DFT results

Task: estimate the r2SCAN on r2SCAN+rVV10 geometries result for an isolated slab with 8 metal-atom layers built from bulk ferroelectric Pca21 Hf₀.₅Zr₀.₅O₂ in the (111) orientation (polar axis c, Hf and Zr in alternate planes, with 4 × (O replaced by 2 F) on each face per 45 Å² cell) (remark: not checked against measurements; includes the effect of the field from its faces' net charge).
Answer: surface excess energy per unit area, averaged over the top and bottom surfaces and referenced to the crystal and free HF and H₂O at 0 K -1.026 J/m^2 and excess energy over the bulk monoclinic (P21/c) polymorph and free HF and H₂O molecules at 0 K -127.1 meV per cation